DFT results

GW (G₀W₀@HSE06) predicts that Cu2CdGeS3Te (space group Cm) has a calculated band gap of 1.22 eV. TASK gives Pt3Pd2In (space group Fddd) (-1% biaxial strain in the (001) plane) a calculated band gap of 0.00 eV. DFT-PBEsol gives CsAgF3 (space group I4/mcm) a calculated band gap of 0.00 eV. WC predicts that Au2InBi2 (space group P2_1/m) (remark: doubtful) has a density of states within about 0.2 eV of the Fermi level of 0.347 states/eV per atom.